At the ωB97M-V/SMD//B3LYP-D4 with 12 explicit outer waters level, [Sn(C6H4O2)(OH)]⁻(aq) (trigonal pyramidal, singlet, ligand bound by 2 phenolic O; ligand, in any protonation state: catecholate) shows a total intrinsic atomic orbital charge on the outer waters of -0.35 e.

According to ωB97M-V//ωB97X-D3(BJ), the gas-phase oxidative addition IrCp + NH3 → IrH(NH2)Cp (remark: this method missed its lab check on activation energies; strong spin-orbit coupling is left out) has an activation enthalpy at 298 K (from separated reactants, singlet path) of -70.7 kJ/mol.

At the HSE06 ΔSCF on r²SCAN+rVV10 geometries level, an N atom (bonded to 2 H and C, and to Ga of the surface) of intact adsorbed aniline on clean (110)-oriented In0.5Ga0.5As surface (coverage 0.69 per nm²) (remark: not checked against measurements; the alloy is an ordered stand-in) shows a core-level N 1s binding-energy shift (relative to N bonded to 2 H and C in gaseous aniline) of 0.04 eV.

At the r²SCAN level, a hydrogen interstitial defect neighboring substitutional nitrogen on the oxygen site (H_{i}–N_{O}) in o-HfO2 (Pca21, orthorhombic) (charge +2, at a 3-fold site of O, C1 symmetry, local vibrational mode: the highest of 4, mainly a stretch of N-H) shows a harmonic wavenumber of 3427 cm-1, a harmonic wavenumber (D in place of the defect's H) of 2502 cm-1 and a harmonic wavenumber (¹⁵N in place of ¹⁴N at the defect's N) of 3420 cm-1.